Computed values

formula & case & method & remark & transition-state energy relative to the adsorbed reactant [eV] \\
\hline
dissociation of adsorbed MoO$_2$I into adsorbed MoO$_2$ and I on Mo(321) & - & RPBE//rev-vdW-DF2 & - & 0.10 \\
the reaction Me-amd* → CH3NC(CH3)NCH2* + H* on Ru(10-15) & Me-amd: N,N'-dimethylacetamidinate & rev-vdW-DF2 & this method missed its lab check & 0.67 \\